Simulation summary

B transport along the symmetric Σ13 (431)[-111] tilt grain boundary in bcc W by DFT-r2SCAN (remark: this method missed its lab check) => segregation energy relative to the most stable site in bulk W (negative = favourable) -3.30 eV